Crystal & Space group & System & Theory & Remark & Result \\
\hline
tetragonal LuSi$_2$TaO$_8$ & I-4m2, no. 119 & - & DFT-LDA & doubtful & hole effective mass (harmonic mean over directions) 2.586 m₀ \\
Pb5STe4 & I4/mmm & at 1.5 GPa & DFT (PBEsol) & doubtful: the gap is so narrow that the bands may be inverted & hole effective mass (harmonic mean over directions) 0.101 m₀ \\
KInTi2O6 & I-42m & at 4 GPa & DFT (PBE) & - & hole effective mass (harmonic mean over directions) 1.288 m₀ \\
tetragonal ordered Rb$_{0.6}$Na$_{0.4}$Br & I4/mmm, no. 139 & +4.5% isotropic strain within the (001) plane & r²SCAN+D3(BJ) & - & hole effective mass (harmonic mean over directions) 1.848 m₀; strain energy per atom 16.17 meV/atom; average in-plane stress (σ$_{xx}$ + σ$_{yy}$)/2 (tensile > 0) 1.426 GPa \\
orthorhombic zinc metasilicate (ZnSiO$_3$) & Pbcm, no. 57 & - & r2SCAN meta-GGA & - & hole effective mass (harmonic mean over directions) 1.546 m₀ \\
MnAl2Te4 & I-42m & - & DFT (PBE) & - & hole effective mass (harmonic mean over directions) 0.705 m₀; largest atomic spin magnetic moment 4.056 μB \\
trigonal ordered Mg$_{0.5}$Zn$_{0.5}$Se & P3m1, no. 156 & under uniaxial strain of +1.5% in the [11-20] direction & RPBE+D3 & - & hole effective mass (harmonic mean over directions) 0.377 m₀ \\
Y2Si2O7 & P21/m & - & revPBE & - & hole effective mass (harmonic mean over directions) 4.242 m₀ \\